Computed values

At the DFT (PBEsol) level, TaMnIr2 (space group Pmmm) (at 2 GPa) (remark: not the ground state) shows a total magnetic moment per atom of 0.00 μB/atom.
According to rVV10, C5H4F2OS2 (space group C2/c, monoclinic) (+1% (100) biaxial strain) has a calculated band gap of 3.09 eV.